Mg2ZrCu [I4/mmm] | PET-OMat-S (machine-learned potential) | elastic constant C44: 47.50 GPa | Poisson's ratio (Hill average): 0.273 | longitudinal speed of sound in a polycrystal: 5.096 km/s | transverse speed of sound in a polycrystal: 2.846 km/s | elastic Debye temperature: 352.0 K
TaNbCo6 [P4/mmm] | PBEsol | elastic constant C44: 187.4 GPa | Poisson's ratio (Hill average): 0.265 | longitudinal speed of sound in a polycrystal: 6.439 km/s | transverse speed of sound in a polycrystal: 3.640 km/s | elastic Debye temperature: 533.2 K
BaMgS2O8 [P-3m1] | MACE-MPA-0 (machine-learned potential) | elastic constant C44: 30.42 GPa | Poisson's ratio (Hill average): 0.276 | longitudinal speed of sound in a polycrystal: 5.365 km/s | transverse speed of sound in a polycrystal: 2.984 km/s | elastic Debye temperature: 402.1 K
CrCo8 [I4/mmm] | PET-OMat-S (machine-learned potential) | elastic constant C44: 151.3 GPa | Poisson's ratio (Hill average): 0.223 | longitudinal speed of sound in a polycrystal: 5.799 km/s | transverse speed of sound in a polycrystal: 3.462 km/s | elastic Debye temperature: 514.7 K
TiWAl [I4mm] | SevenNet-l3i5 (machine-learned potential) (remark: doubtful: it relaxed to a cell whose proportions differ from the given one's by over 8%) | elastic constant C44: 80.24 GPa | Poisson's ratio (Hill average): 0.347
KLiZnTe2 [I-4m2] | PET-OMat-S (machine-learned potential) | elastic constant C44: 4.01 GPa | Poisson's ratio (Hill average): 0.318 | longitudinal speed of sound in a polycrystal: 2.736 km/s | transverse speed of sound in a polycrystal: 1.415 km/s | elastic Debye temperature: 152.7 K
RuGe2 [I4/mcm] | SevenNet-l3i5 (machine-learned potential) | elastic constant C44: 11.58 GPa | highest zone-centre vibration of the computed cell: 277.0 cm⁻¹ | Poisson's ratio (Hill average): 0.423 | longitudinal speed of sound in a polycrystal: 4.880 km/s | transverse speed of sound in a polycrystal: 1.785 km/s | elastic Debye temperature: 240.5 K
Ca2BiI [R-3m] | PET-OMAD-S (machine-learned potential) | elastic constant C44: 13.57 GPa | Poisson's ratio (Hill average): 0.268 | longitudinal speed of sound in a polycrystal: 2.930 km/s | transverse speed of sound in a polycrystal: 1.649 km/s | elastic Debye temperature: 168.2 K
RbLiTlSb [R3m] | PET-OMat-S (machine-learned potential) | elastic constant C44: 6.14 GPa | Poisson's ratio (Hill average): 0.264 | longitudinal speed of sound in a polycrystal: 2.311 km/s | transverse speed of sound in a polycrystal: 1.309 km/s | elastic Debye temperature: 131.6 K
CdZnPb2As4 [I-4] | PET-OMat-S (machine-learned potential) | elastic constant C44: 27.52 GPa | Poisson's ratio (Hill average): 0.304 | longitudinal speed of sound in a polycrystal: 3.356 km/s | transverse speed of sound in a polycrystal: 1.779 km/s | elastic Debye temperature: 191.7 K
AuPd [P-6m2] | PET-OMAD-S (machine-learned potential) | elastic constant C44: 42.93 GPa | Poisson's ratio (Hill average): 0.391 | longitudinal speed of sound in a polycrystal: 3.931 km/s | transverse speed of sound in a polycrystal: 1.663 km/s | elastic Debye temperature: 223.3 K
CsKCaH4 [I4mm] | PET-OMAD-S+D3(BJ) (machine-learned potential) | elastic constant C44: 8.95 GPa | Poisson's ratio (Hill average): 0.221 | longitudinal speed of sound in a polycrystal: 3.757 km/s | transverse speed of sound in a polycrystal: 2.248 km/s | elastic Debye temperature: 274.6 K